First-principles data

- a-InGaZnO4 cooled at a rate of 3 × 10¹² K/s, O atom (bonded to 2 Ga and 2 Zn; 3.15 Å from the defect) at an O vacancy (charge 0; the missing O was bonded to 2 In, 1 Ga and 1 Zn; nearest metals Ga at 1.5 Å, Zn at 1.8 Å, In at 2.0 Å, In at 2.5 Å and Zn at 3.3 Å): HSE06 on r²SCAN geometries (remark: such values missed their lab check; a learned potential made the glass) C_Q (e²qQ/h) of ¹⁷O 3.17 MHz
- amorphous multicomponent oxide with In, Ga and Zn cations in a mole ratio of 1:3:2, O atom (bonded to 3 Ga at 1.80 to 1.93 Å), pristine, quenched model 7: LAK on r²SCAN geometries (remark: such values missed their lab check; a learned potential made the glass) C_Q (e²qQ/h) of ¹⁷O 4.64 MHz